Within HSE06 on r2SCAN+rVV10 geometries, NaCl-type CaO with 2 Be substituted for Ca per 16 formula units (one quasi-random structure, cell and atomic positions fully optimized) (remark: not checked against measurements) is found to have an energy with respect to 0.875 rock-salt CaO + 0.125 wurtzite BeO of 202.8 meV per formula unit.